DFT results

With DD-r2SCANH, we obtain for MgCdZn4S6 (space group P3m1) a theoretical maximum gap around the Fermi energy of 3.438 eV and a theoretical E_LUMO − E_HOMO of 3.438 eV.